First-principles data

formula	space group	system	functional	remark	result
YSc2AlN4	P1	P1 order with 50% unlike pairs	PET-OMAD-S (machine-learned potential)	-	mean atomic volume 11.3 Å³/atom
As2 Br2 Hf1 Ti1	-	sheet	LAK	doubtful	EA 3.73 eV
As1 Ga1 In1 Sb1	Pmm2, orthorhombic	-1% strain applied along the [010] axis	PBE	-	mean atomic volume 29.7 Å³/atom
Mn3 Ni2 Pt1 Sb3	P3m1, trigonal	biaxially strained by -3% in the (0001) plane	PBEsol	-	relative change in the (0001) interplanar spacing 3.093 %
Pt1 S1 Se1	P3m1, trigonal	P3m1 ordered phase, 38% dissimilar pairs	PBE+D3(BJ)	-	D(E) averaged from about 0.4 eV below to about 0.4 eV above E$_F$ 0.205 states/eV per atom; total energy with respect to the P$\bar{3}$m1 configuration with 25% unlike-atom pairs -4.303 meV/atom
MgCo2O3	P3m1	-	CHGNet 0.3.0 (machine-learned potential)	not the ground state	shear modulus (VRH average) 21.68 GPa; Young's modulus (Voigt–Reuss–Hill average) 60.53 GPa; C11 137.6 GPa; C12 83.10 GPa; C13 69.96 GPa; C33 150.1 GPa
monoclinic Sr$_2$ZnWO$_6$	-	-0.75% strain applied along the [010] axis	PET-MAD-S 1.6 (machine-learned potential)	-	strain energy 0.402 meV/atom; uniaxial stress (+ tensile, − compressive) -1.351 GPa
O4 Ti1 V1	Cm, monoclinic	biaxially strained by -1.2% in the (010) plane	PBE	-	maximum first-shell V–neighbour separation r$_{max}$ 2.091 angstrom; relative change in the (010) interplanar spacing 0.937 %
Ba2 Bi1 O6 Ta1	P4/mmm, tetragonal	-	PBE	-	D(E) averaged from about 0.2 eV below to about 0.2 eV above E$_F$ 0.088 states/eV per atom
Ni1 Si1 V1	F$\bar{4}$3m, cubic	-	PBEsol	-	heat of formation -0.36 eV per atom
Bi1 Ga1 N2	P3m1, trigonal	-	SevenNet-0 (machine-learned potential)	-	lowest zone-centre optic mode frequency (negative when imaginary) 56.66 cm^-1
Au7Cu3	C2	+3% biaxial strain in the (100) plane	PBE	doubtful: the k-mesh, or the interpolation on it, may be too coarse	D(E) averaged from about 0.2 eV below to about 0.2 eV above E$_F$ 0.348 states/eV per atom